Calculated properties

Task: estimate the r2SCAN+rVV10 result for a gain peak (mostly the O-H stretch of weakly hydrogen-bonded OH bonded to Si) in the infrared difference spectrum (after less before, reacting groups only, field normal to the surface, 20 cm-1 line width) of the step Si-O-H* + HfCl4 → Si-O-HfCl3* + HCl (earlier: SiCl4 binds at O-H and loses Cl as HCl, then H2O replaces the grafted group's Cl with OH, releasing HCl (three times)) on α-cristobalite SiO₂(101) surface with 4.9 single silanol groups per nm² (simulation cell of 1.6 nm²) (remark: not checked against measurements; the product may have lower forms).
Answer: per-cell gain in infrared absorption intensity, given as that of one equally tall line 110 km/mol